Calculated properties

Crystal  Symmetry  Case  Functional  Remark  Hafnium-177 hyperfine interaction tensor eigenvalue closest to zero [MHz]  Principal component of A(¹⁷⁷Hf) with the second-largest magnitude [MHz]  Largest-magnitude principal value of the ¹⁷⁷Hf hyperfine tensor [MHz]
ordered Hf0.5Zr0.5O2  Pc, No. 7  complex of a strontium dopant on a hafnium site and a carbon dopant on an oxygen site (Sr(Hf)–C(O)), polar orthorhombic phase, Hf and Zr in alternate (001) planes, charge -1, spin 1/2, on the O site with 2 Hf and 1 Zr at a mean 2.11 Å, about C1 symmetry, nucleus: Hf with 7 O at 1.99 to 2.60 Å and 1 C at 2.17 Å, 2.17 Å from the atom with the most spin  hybrid DFT (HSE06)  the isotropic part lacks core polarization  3.11  4.60  13.9
baddeleyite-type hafnium dioxide  -  complex of a fluorine interstitial and a niobium dopant on a hafnium site (F(i)–Nb(Hf)), charge -2, spin 1, about C1 symmetry, nucleus: Hf with 7 O at 2.01 to 2.27 Å, 3.37 Å from the atom with the most spin  hybrid DFT (HSE06)  hardly checked against measurements for such a metal; the isotropic part lacks core polarization  6.46  6.90  6.98